Tl–Tl pair (neutral atoms, isolated), lowest state found, head-on (180° c.m. scattering), c.m. energies by scalar-relativistic MP2 (remark: not checked against measurements) => distance of closest approach (at 300 eV) 1.075 Å
isolated neutral Ne–Ta atom pair, lowest state found, head-on (180° c.m. scattering), c.m. energies by scalar-relativistic ωB97M-V (remark: not checked against measurements; lacks spin-orbit coupling, which matters here) => distance of closest approach (at 1 eV) 2.044 Å, distance of closest approach (at 3 eV) 1.756 Å, distance of closest approach (at 10 eV) 1.470 Å, distance of closest approach (at 30 eV) 1.218 Å, distance of closest approach (at 100 eV) 0.940 Å, distance of closest approach (at 300 eV) 0.716 Å
an isolated pair of neutral Fe and Y atoms, lowest electronic state found, head-on collision, by centre-of-mass energy by scalar-relativistic PBE0 (remark: not checked against measurements) => distance of closest approach (at 1 eV) 1.683 Å, distance of closest approach (at 3 eV) 1.579 Å, distance of closest approach (at 10 eV) 1.405 Å, distance of closest approach (at 30 eV) 1.222 Å, distance of closest approach (at 100 eV) 0.996 Å, distance of closest approach (at 300 eV) 0.797 Å
an isolated pair of neutral Al and K atoms, lowest electronic state found, head-on collision, by centre-of-mass energy by scalar-relativistic PBE0 (remark: not checked against measurements) => distance of closest approach (at 1000 eV) 0.4235 Å, distance of closest approach (at 3000 eV) 0.2593 Å